Simulation summary

According to PBEsol, FePdPt2 [I4/mmm] has an a of 3.850 Å, a c of 7.645 Å, a density of 16.19 g cm⁻³ and a mean NN distance of 2.713 Å.
At the PBEsol level, NbRuSr2O6 [P4/mmm] (+1% [001] uniaxial strain) shows an electronic DOS in a window of about ±0.2 eV centered on the Fermi energy of 0.274 states/eV per atom, a spin polarization ratio near the Fermi energy of -15.64 %, a largest single-site spin moment (m_max) of 0.616 Bohr magnetons, a strain energy per atom of 0.884 meV per atom and a uniaxial stress (tension positive) of 2.510 GPa.
At the r2SCAN level, RuCoNi2Al4 [R-3m] (remark: doubtful: it includes the strain energy of another functional's geometry) shows a formation energy from the elements of -0.69 eV atom⁻¹.
At the r2SCAN level, orthorhombic barium plumbate (-1% [100] uniaxial strain) shows a distance from oxygen to the furthest atom in its first coordination sphere of 2.180 Å and an average transverse strain of 0.252 %.
According to LDA, GaB12C2 [R-3m] (remark: doubtful: the average over energy may be far from the value at the Fermi level itself, and can even change the other way) has an electronic DOS in a window of about ±0.4 eV centered on the Fermi energy of 0.126 states/eV per atom.
At the HSE06 level, Ni2CdO4 [Fd-3m] (without spin polarization) shows a calculated Eg of 0.00 eV.
At the PBE level, Al2Ga4ScYN8 [I-4m2] shows a density of 4.765 g cm⁻³, a mean NN distance of 1.967 Å, an a of 6.620 Å, a c of 9.204 Å and a mean distance between the yttrium site and the 4 closest atoms of 2.175 Å.
According to PBE, TiZrBa2O6 [Pmm2] (at p = 4 GPa) (remark: doubtful) has a harmonic mean of the directional hole effective masses of 1.264 m_0.
According to PBE, strontium cerate (SrCeO3) [P3m1] has a total (electronic + ionic) dielectric constant of 28.1.
At the PW91 level, PtIr3Cu6 [P-6m2] ((0001) biaxial strain, ε∥ = +2.4%, ε⊥ = 0) shows an electronic DOS in a window of about ±0.2 eV centered on the Fermi energy of 1.000 states/eV per atom.
According to PBE, NbTaO5 [Pm] (-1.5% [001] uniaxial strain) has a distance from oxygen to the furthest atom in its first coordination sphere of 2.170 Å and an average transverse strain of 0.562 %.
At the SevenNet-0 (machine-learned potential) level, SnGe2Se3 [Cm] (-0.8% isotropic strain within the (001) plane) shows a mean atomic volume of 26.1 Å^3/atom.